- PbMgO3 (R3c): r²SCAN m_e* 0.32 m_e
- Y3SnN2 (P63/mmc): r²SCAN N(E_F) including spin-orbit coupling 0.20 per eV per atom